First-principles data

SrY5 (Cm)
functional: DFT-r2SCAN
formation energy: 0.09 eV per atom

OsGe2 (C2/m)
functional: DFT-r2SCAN
nearest neighbours (Ge–Ge): 2.39 Å
nearest neighbours (Os–Ge): 2.51 Å

SrCmAtO6 (P-31c)
functional: DFT-HSE06
computed least direct gap: 2.01 eV

Na2InCrS4 (P2/m)
functional: DFT-r2SCAN
energy above hull: 26 meV/atom
cohesive energy: 3.64 eV/atom
density: 3.63 g/cm³

ClF (P21/c)
functional: r²SCAN+rVV10
field gradient Vzz (Cl): 66.1 ×10²¹ V/m²
field gradient's asymmetry (Cl): 0.21
quadrupole coupling size (Cl): 131 MHz
highest NQR line (Cl): 65.8 MHz
field gradient Vzz (F): 39.0 ×10²¹ V/m²
field gradient's asymmetry (F): 0.03

K2Be2Si6O15 (Cmc21)
functional: r²SCAN with spin–orbit coupling
r2SCAN gap with the coupling: 5.50 eV

K2NpPuBr8 (P-1)
functional: r²SCAN+rVV10
hole mass (at 5° from [110]): 26 m_e
hole mass (at 6° from c): 47 m_e

Li2CdIrF8 (Cmmm)
functional: DFT-r2SCAN
mean spins with what they induce (Ir): 1 μB